DFT results

SiH3SiHSiH3 adsorbed on Si-terminated tetragonal MoSi2(112) precovered with 4.0 N(CH3)2 per nm² (1.24 nm² cell) was studied in rev-vdW-DF2, where its shortest Si(adsorbate)–Si(surface) bond length equals 2.41 Å, its max. Si-H bond length (adsorbate) equals 1.50 Å and its r_max(Si–Si), adsorbate-internal bonds equals 2.36 Å. Within HSE06+D3(BJ), a Se vacancy with added F near the interface of h-BN on monolayer WSe2 (distance to interface 1 = 1.6 Å, in 1L-WSe2) (remark: one site in one model; this method missed its lab check) is found to have an isotropic W-183 hyperfine coupling constant of the atom with the largest spin density, charge state 0 of 12.4 MHz. a Ga dangling bond (backed by three N) near the interface of SiO2 on the polar faces of GaN (0.7 Å into the GaN from interface 1, the Ga face, (0001), of GaN against SiO2, total charge 0, reaction: among the atoms of Ga-H + H′2, a step that breaks Ga-O, Ga-H and H-H and forms Ga-H and H-H) was studied in r2SCAN+rVV10 (remark: one path at one site in one model; the products have a lower arrangement; not checked against measurements), where its ΔE = E_final − E_initial equals 0.63 eV. Within ωB97M-V//ωB97X-D3(BJ), the product complex of the gas-phase abstraction MoF6 + GeH3 → MoF5 + GeH3F (doublet) (remark: not checked against measurements) is found to have a relative enthalpy ΔH at 298 K (isolated reactants taken as zero) of -255.9 kJ mol⁻¹. Within harmonic transition-state theory on RPBE//rev-vdW-DF2, the reaction CNH2* → CNH* + H* on Si/Ti-terminated Ti5Si3(0001) (remark: the program warned about an electronic state; an adsorbed atom has sunk below the surface; the barrier may be too low, as DFT didn't follow the whole path) is found to have a log10(k_rev/s⁻¹) at 300 °C, per site at unit coverages of -3.5. O3* on Ru(0001) bearing 1.3 pre-adsorbed 1,3-cyclohexadiene (chd) molecules per nm² (1.59 nm² cell, chd: 1,3-cyclohexadiene) was studied in r2SCAN+rVV10//rev-vdW-DF2 (remark: the same calculation in rev-vdW-DF2 missed its lab check on clean surfaces; includes a transfer of charge that depends on the cell, and is probably overstated; an adsorbed state may be short-lived; only a state on top of the layer, and a chemisorbed one may have been missed; it may split as it lands; the search may have missed a lower arrangement of the layer), where its adsorption energy, with more negative values meaning stronger binding equals -0.99 eV. Within rev-vdW-DF2, CH2C(CH2)NH* → CH2C(CH2)N* + H* on Al/Cu-terminated η2-CuAl(001) (axes b < c < a) is found to have a length of the breaking N-H bond in the transition state of 1.86 Å, a transition-state imaginary-mode wavenumber with immobile slab atoms, sign dropped of 814 cm^-1, a net adsorbate charge at the transition state from Bader analysis of -2.10 e and a zero-point vibrational energy correction to the forward reaction barrier of -0.22 eV. The recoil ejection of OH from the surface of initially clean a-HfO2 carrying 2.5 HF per square nanometre (OH with 3 O-Hf bonds to the surface given a translational kick straight out along the normal, its O starting 1.76 Å under the highest atom, in a 1.19 nm² cell at 0 K) was studied in r2SCAN meta-GGA (remark: a learned potential made the glass; on a coarse k-mesh that may miss the band edges), where its calculated electronic band gap of the surface slab before the recoil impulse equals 4.34 eV.